Calculated properties

BaPt₃Al₂ (space group P6/mmm) was studied in r²SCAN, where its E_f equals -1.03 eV/atom.